Relaxed structures from a DFT study of WF6 adsorbed on amorphous Si3N4 with 4.3 F and 4.3 NH per nm²

They can include metastable forms and reference structures, such as a clean host or a free molecule. Learned potentials proposed many of the starting structures, and made any amorphous part.

A slab (F11H18N41Si31W), relaxed in r2SCAN+rVV10 with the first 39 atoms held:
102
Lattice="10.7284 0 0 0.5929 10.8538 0 0 0 30" pbc="T T F"
H 2.188 4.547 5
H 5.754 2.33 5.18
H 10.494 4.261 5.169
H 3.997 7.335 5.398
H 6.981 8.052 5.417
H 3.483 2.948 5.589
H 6.258 10.457 5.727
H 5.228 4.859 5.786
Si 1.007 4.577 5.898
H 1.956 8.568 6.009
H 10.335 1.802 6.179
N 3.734 6.919 6.282
Si 5.192 1.868 6.478
N 3.711 2.662 6.536
N 8.811 6.255 6.483
H 2.967 10.382 6.474
N 5.474 0.144 6.553
H 8.732 0.884 6.606
H 11.187 8.916 6.608
N 0.959 6.191 6.706
Si 7.428 7.49 6.714
N 8.138 0.096 6.828
Si 4.791 5.75 6.882
Si 2.231 7.385 6.867
N 10.335 8.554 7.019
N 1.193 3.546 7.276
Si 10.277 6.88 7.401
N 3.258 10.443 7.433
Si 10.619 2.415 7.501
N 6.178 6.616 7.522
Si 6.697 0.455 7.707
N 6.376 2.136 7.84
Si 2.889 3.427 7.774
Si 9.291 9.658 7.783
Si 8.696 4.95 7.914
N 7.897 8.588 7.904
N 9.094 3.269 7.985
N 3.942 4.813 8.137
N 2.371 7.853 8.543
Si 2.266 0.8 8.616
N 0.542 1.138 8.56
Si 3.482 9.263 8.637
Si 7.495 3.033 8.816
N 9.794 5.959 8.792
N 7.269 4.739 8.882
N 3.085 2.269 9.002
N 4.98 8.645 9.032
Si 6.641 8.917 9.038
Si 6.419 6.198 9.21
N 7.106 10.531 9.347
N 9.645 10.511 9.315
Si 3.925 5.096 9.827
N 3.422 10.566 9.809
Si 10.527 0.254 9.894
Si 1.955 7.072 10.113
N 7.059 7.577 10.067
N 5.006 6.296 10.231
N 2.297 5.34 10.286
N 7.786 2.449 10.42
Si 10.017 5.752 10.46
Si 8.427 10.328 10.519
Si 3.66 2.457 10.63
N 4.653 3.8 10.633
Si 4.686 7.945 10.636
N 0.959 9.677 10.622
N 11.095 7.055 10.747
N 10.496 4.108 10.827
N 4.748 1.268 11.219
Si 9.424 2.742 11.233
N 3.025 7.996 11.152
N 10.483 1.359 11.256
Si 1.428 4.24 11.342
Si 4.374 10.707 11.265
Si 10.633 8.568 11.445
N 8.95 8.858 11.381
Si 6.465 1.751 11.486
H 4.981 4.095 11.546
N 8.706 6.02 11.535
Si 7.917 7.507 11.507
N 2.212 2.709 11.569
N 5.274 9.272 11.619
N 7.381 0.388 11.891
Si 2.126 9.363 11.866
Si 1.274 1.399 12.212
H 8.636 5.405 12.335
N 2.929 10.842 12.316
H 5.467 9.113 12.601
F 6.306 2.78 12.692
F 8.977 3.045 12.731
F 1.388 4.922 12.788
F 7.026 7.546 12.835
H 7.981 10.76 12.776
N 0.854 8.79 12.883
F 4.17 5.617 13.092
H 0.954 8.111 13.623
F 0.802 1.784 13.67
F 4.595 7.84 14.357
F 2.381 6.632 14.762
W 4.144 6.12 14.867
F 5.921 5.68 14.989
F 3.635 4.423 15.323
F 4.181 6.614 16.633

A slab (F11H18N41Si31W), relaxed in r2SCAN+rVV10 with the first 39 atoms held:
102
Lattice="10.7284 0 0 0.5929 10.8538 0 0 0 30" pbc="T T F"
H 2.188 4.547 5
H 5.754 2.33 5.18
H 10.494 4.261 5.169
H 3.997 7.335 5.398
H 6.981 8.052 5.417
H 3.483 2.948 5.589
H 6.258 10.457 5.727
H 5.228 4.859 5.786
Si 1.007 4.577 5.898
H 1.956 8.568 6.009
H 10.335 1.802 6.179
N 3.734 6.919 6.282
Si 5.192 1.868 6.478
N 3.711 2.662 6.536
N 8.811 6.255 6.483
H 2.967 10.382 6.474
N 5.474 0.144 6.553
H 8.732 0.884 6.606
H 11.187 8.916 6.608
N 0.959 6.191 6.706
Si 7.428 7.49 6.714
N 8.138 0.096 6.828
Si 4.791 5.75 6.882
Si 2.231 7.385 6.867
N 10.335 8.554 7.019
N 1.193 3.546 7.276
Si 10.277 6.88 7.401
N 3.258 10.443 7.433
Si 10.619 2.415 7.501
N 6.178 6.616 7.522
Si 6.697 0.455 7.707
N 6.376 2.136 7.84
Si 2.889 3.427 7.774
Si 9.291 9.658 7.783
Si 8.696 4.95 7.914
N 7.897 8.588 7.904
N 9.094 3.269 7.985
N 3.942 4.813 8.137
N 2.371 7.853 8.543
Si 2.23 0.8 8.617
N 0.516 1.112 8.602
Si 3.468 9.267 8.634
Si 7.5 3.033 8.811
N 9.796 5.971 8.795
N 7.265 4.738 8.875
N 3.071 2.265 9
N 4.979 8.688 9.019
Si 6.641 8.922 9.023
Si 6.399 6.188 9.199
N 7.14 10.534 9.327
N 9.727 10.407 9.367
Si 3.901 5.12 9.82
N 3.334 10.549 9.823
Si 10.554 0.201 10.041
N 7.006 7.574 10.048
Si 1.942 7.109 10.122
N 4.983 6.312 10.212
N 2.28 5.382 10.28
N 7.814 2.448 10.403
Si 10.007 5.764 10.463
Si 8.425 10.314 10.516
Si 3.666 2.489 10.617
N 4.647 3.837 10.622
Si 4.706 7.964 10.619
N 10.501 4.135 10.832
N 11.087 7.081 10.782
N 4.779 1.292 11.145
N 3.033 8.04 11.099
Si 9.441 2.765 11.233
N 0.839 9.683 11.169
Si 4.391 10.754 11.233
N 10.526 1.41 11.283
N 8.827 8.837 11.342
Si 1.43 4.288 11.352
Si 6.492 1.759 11.466
H 4.982 4.118 11.538
N 8.672 6.017 11.511
Si 7.827 7.478 11.504
N 2.238 2.779 11.573
Si 10.461 8.452 11.617
N 5.257 9.304 11.609
N 7.398 0.398 11.876
Si 2.309 9.377 12.003
Si 1.32 1.469 12.237
N 2.408 0.099 12.296
H 8.603 5.401 12.312
H 5.52 9.173 12.579
F 6.307 2.797 12.654
F 8.97 3.074 12.719
F 1.372 5.004 12.78
F 6.881 7.429 12.782
H 7.952 10.754 12.757
N 10.422 8.022 13.327
H 10.872 7.125 13.513
F 2.183 8.756 13.457
F 0.865 1.87 13.69
F 10.426 10.534 14.011
F 8.155 9.393 14.23
W 9.864 9.003 14.902
F 9.168 7.475 15.661
F 0.722 8.696 15.777
F 9.401 10.075 16.361
